Simulation summary

DFT-HSE06 predicts that V_OH defect (one H inside an O vacancy) in amorphous InGaZnO4 (mean over 3 sites with 1 In + 2 Ga + 1 Zn around the site, Fermi level at the conduction band minimum, against ½O2 and ½H2) (remark: a learned potential made the glass; not checked against measurements) has a formation energy (charge +1) of 3.24 eV.
rev-vdW-DF2 predicts that CH3CH2CH2CH adsorbed on Al/Ni-terminated NiAl(110) (remark: this method missed its lab check) has a formation energy (against CH4(g) and H2(g)) of 3.24 eV.